CoNi3Si8 (Pmmm), neutral Co interstitial, 24-atom cell, from the pure elements / DFT (PBE) (remark: doubtful: it includes the strain energy of another functional's geometry) / formation energy 0.5 eV